First-principles data

| formula | symmetry | lab value | method | remark | formation enthalpy [eV/atom] |
|---|---|---|---|---|---|
| monoclinic Ti10B5CSi4 | Pm, #6 | - | rMS-RPBEl | doubtful: it includes the strain energy of another functional's geometry | -0.53 |
| trigonal Ru5Rh3Co4 | P3m1, #156 | - | GGA-PBEsol | - | 0.07 |
| monoclinic ZnCdSiF8 | Cm, #8 | - | PET-MAD-S 1.6+D3(BJ) (machine-learned potential) | - | -2.92 |
| orthorhombic Al3PAs2 | Imm2, #44 | - | TPSS | - | -0.54 |
| monoclinic Cs2Rh2SeS3 | Cm, #8 | - | GGA-PBEsol | - | -0.77 |
| trigonal Hf4Bi2SbP | P-3m1, #164 | - | r²SCAN | - | -0.61 |
| rhombohedral CdSiO3 (cadmium metasilicate) | R-3, #148 | CdSiO3 (phase not stated): formation enthalpy -283.9 kcal/mol (298 K) | r²SCAN | - | -2.24 |
| cubic RuRhAlSi | F-43m, #216 | - | r²SCAN | - | -0.85 |